First-principles data

compound	functional	remark	reaction threshold energy from thermochemistry at 0 K [eV]
the gas-phase ion-pair formation e⁻ + MgI(OH) → Mg(OH)⁺ + I⁻ + e⁻	r²SCAN-D4//ωB97X-D3(BJ)	not checked against measurements	7.88
the gas-phase dissociative electron attachment e⁻ + GeHMeCl2 → GeHCl2 + CH3⁻	r²SCAN-D4//ωB97X-D3(BJ)	not checked against measurements	3.22
e + CHClBr → Cl + CHBr+ + 2e (dissociative ionization, gas phase)	r²SCAN-D4//ωB97X-D3(BJ)	not checked against measurements	12.73
the gas-phase ion-pair formation e⁻ + InMe(OH)2 → In(OH)2⁻ + CH3⁺ + e⁻	B2GP-PLYP-D3(BJ)//ωB97X-D3(BJ)	not checked against measurements	9.95